Sr₂Pd₄PtSb₃ (#115), recoil-free γ-ray resonance absorption by antimony-121 by r2SCAN -> mean isomer shift against InSb 1.08 mm/s
(O2)Sb(Cl2)F6 (P-1), 121Sb Mössbauer spectrum by r2SCAN+rVV10 -> mean isomer shift against InSb 9.93 mm/s
NpAgSb₂ (#129), recoil-free γ-ray resonance absorption by antimony-121 by r2SCAN -> mean isomer shift against InSb 0.01 mm/s
Pt₁₂AgSb₃ (#123), recoil-free γ-ray resonance absorption by antimony-121 by r2SCAN -> mean isomer shift against InSb 0.65 mm/s
Sr₂Ni₄ZnSb₃ (#115), recoil-free γ-ray resonance absorption by antimony-121 by r2SCAN -> mean isomer shift against InSb 1.84 mm/s
Sr2Ir4SnSb3 (P-4m2), 121Sb Mössbauer spectrum by r2SCAN -> mean isomer shift against InSb 2.21 mm/s
BaPd₂Sb₂ (#139), recoil-free γ-ray resonance absorption by antimony-121 by r2SCAN+rVV10 -> mean isomer shift against InSb 0.25 mm/s
Ba₃Sb₄O (#14), recoil-free γ-ray resonance absorption by antimony-121 by r2SCAN+rVV10 -> mean isomer shift against InSb -0.84 mm/s
Sc₄HfSb₅ (#71), recoil-free γ-ray resonance absorption by antimony-121 by r2SCAN+rVV10 -> mean isomer shift against InSb 1.47 mm/s
Ti4Nb2C3Sb3 (C2/c), 121Sb Mössbauer spectrum by r2SCAN -> mean isomer shift against InSb 0.27 mm/s
Pd₁₂AlSb₃ (#123), recoil-free γ-ray resonance absorption by antimony-121 by r2SCAN -> mean isomer shift against InSb 0.43 mm/s
Sr₃Ir₂Sb₄ (#12), recoil-free γ-ray resonance absorption by antimony-121 by r2SCAN+rVV10 -> mean isomer shift against InSb 0.31 mm/s
Ca₃Au₈Sb₃ (#12), recoil-free γ-ray resonance absorption by antimony-121 by r2SCAN -> mean isomer shift against InSb -0.10 mm/s
LaRh₂Sb₂ (#129), recoil-free γ-ray resonance absorption by antimony-121 by r2SCAN -> mean isomer shift against InSb 1.76 mm/s
La₂NiSb₄ (#115), recoil-free γ-ray resonance absorption by antimony-121 by r2SCAN+rVV10 -> mean isomer shift against InSb -0.09 mm/s
LaCu₂Sb₂ (#63), recoil-free γ-ray resonance absorption by antimony-121 by r2SCAN -> mean isomer shift against InSb 0.14 mm/s
RuSb₂Te (#71), recoil-free γ-ray resonance absorption by antimony-121 by r2SCAN+rVV10 -> mean isomer shift against InSb -0.30 mm/s
Ba₂GaSb₂ (#12), recoil-free γ-ray resonance absorption by antimony-121 by r2SCAN+rVV10 -> mean isomer shift against InSb 0.40 mm/s
Sr₂CaPt₄Sb₃ (#115), recoil-free γ-ray resonance absorption by antimony-121 by r2SCAN -> mean isomer shift against InSb 1.69 mm/s
Sr₂Rh₄AuSb₃ (#115), recoil-free γ-ray resonance absorption by antimony-121 by r2SCAN -> mean isomer shift against InSb 1.63 mm/s
YZn₃Sb₃ (#194), recoil-free γ-ray resonance absorption by antimony-121 by r2SCAN+rVV10 -> mean isomer shift against InSb 1.50 mm/s
Ba3Zn2Sb4 (C2/m), 121Sb Mössbauer spectrum by r2SCAN+rVV10 -> mean isomer shift against InSb 0.55 mm/s
SrPt₂Sb₂ (#129), recoil-free γ-ray resonance absorption by antimony-121 by r2SCAN -> mean isomer shift against InSb 0.54 mm/s
Tl₄Sn₅Sb₈Se₂₄ (#12), recoil-free γ-ray resonance absorption by antimony-121 by r2SCAN+rVV10 -> mean isomer shift against InSb -6.35 mm/s
BiSb₂As (#160), recoil-free γ-ray resonance absorption by antimony-121 by r2SCAN+rVV10 -> mean isomer shift against InSb -2.65 mm/s
Ba2Cu4BiSb3 (P-4m2), 121Sb Mössbauer spectrum by r2SCAN -> mean isomer shift against InSb 0.61 mm/s
Ba₃Sb₂Se₇ (#15), recoil-free γ-ray resonance absorption by antimony-121 by r2SCAN+rVV10 -> mean isomer shift against InSb -4.01 mm/s
Sc₂Ni₂BiSb (#6), recoil-free γ-ray resonance absorption by antimony-121 by r2SCAN -> mean isomer shift against InSb 2.52 mm/s
TlSbO3 (P6322), 121Sb Mössbauer spectrum by r2SCAN+rVV10 -> mean isomer shift against InSb 7.75 mm/s
BaPt2Sb2 (P21/m), 121Sb Mössbauer spectrum by r2SCAN -> mean isomer shift against InSb 0.29 mm/s
K₂CdSb₂ (#12), recoil-free γ-ray resonance absorption by antimony-121 by r2SCAN+rVV10 -> mean isomer shift against InSb -0.07 mm/s
Sn₃Bi₂Sb₆ (#166), recoil-free γ-ray resonance absorption by antimony-121 by r2SCAN+rVV10 -> mean isomer shift against InSb -1.90 mm/s